tetragonal CoCuHf2 in P4/mmm, tetragonal / SevenNet-0 (machine-learned potential) / E_form: -0.3 eV per atom
trigonal Al3PSb2 in P3m1, trigonal / DFT (PBE) / E_form: -0.3 eV per atom